Rb2CaInOF5 (I4mm, tetragonal) | DFT (r2SCAN) | formation energy: -3.07 eV/atom
Ca3N2 (C2/m) | DFT (r2SCAN) | shear modulus: 33 GPa | Young modulus: 85 GPa
Ca3TeO6 (R-3), (11-20) surface | G₀W₀@r2SCAN, with the vacuum from r2SCAN (remark: from the mean of two faces 0.8 eV apart; about 1.5 eV less on a face of like energy) | ionization energy (G0W0): 7.11 eV | G0W0 electron affinity: 1.13 eV
SiI2 (silicon diiodide) (Pnma, orthorhombic) | r2SCAN+rVV10 | formation energy: -0.32 eV/atom
Ag2Mn(CO3)2 (R-3, rhombohedral), (0001) slab, slab: large | the study of adsorption in HSE06+D4 (starting from r2SCAN's structures) | CO adsorption energy (HSE06+D4): -0.63 eV
LaInN2 (R-3m) | hybrid DFT (HSE06) | calculated direct band gap: 2.68 eV
Pr2Y3Pt2Bi (I-42m, tetragonal) | DFT-PBEsol (remark: 4f moments left out) | net spin moment: 0.00 μ_B/atom
Ba2NiO4 (I4/mmm, tetragonal) | DFT (r2SCAN) | mass per unit volume: 6.48 g cm⁻³ | decomposition energy (negative if stable): 100 meV atom⁻¹ | E_coh per atom: 4.96 eV/atom | D(E_F): 0.65 per eV per atom